| formula | space group | system | functional | result |
|---|---|---|---|---|
| W4Ru2CoCu | Amm2 | - | optB88-vdW | mean density of states in a window of roughly ±0.2 eV centred on EF 0.711 states/eV per atom |
| Hf3Ru4Ge4 | Immm | - | rSCAN | computed E_gap 0.00 eV |
| Fe3Co2Ga3 | R3m | at 3 GPa | DFT-PBEsol | a 3.978 Å; lattice parameter c 19.57 Å; ρ 9.188 g/cm³; mean nearest-neighbour (NN) spacing 2.412 Å; mean first-shell distance at the Ga site 2.516 Å |
| ordered In0.75Ga0.25As0.5Sb0.5 | #25 | uniaxially strained by -0.5% along [010] | DFT (LDA) | V/N 29.1 A^3/atom |